HSE06 hybrid DFT predicts that the titanium-magnesium pair (Ti_In–Mg_In) in bixbyite In2O3 (charge +1, spin 1/2, on the In site with 6 O at a mean 2.18 Å and the In site with 6 O at a mean 2.19 Å, about C1 symmetry, nucleus: In with 6 O at 2.15 to 2.32 Å, 3.65 Å from the atom with the most spin) (remark: a lower, rearranged state exists) has a quadrupole coupling eQVzz/h of ¹¹⁵In of 179 MHz, a field-gradient asymmetry η of 0.48, a net spin on the atom (in its Voronoi cell) of -0.002 electrons, a net s spin on the atom (in its PAW sphere) of -0.001 electrons and a net p spin on the atom (in its PAW sphere) of -0.002 electrons.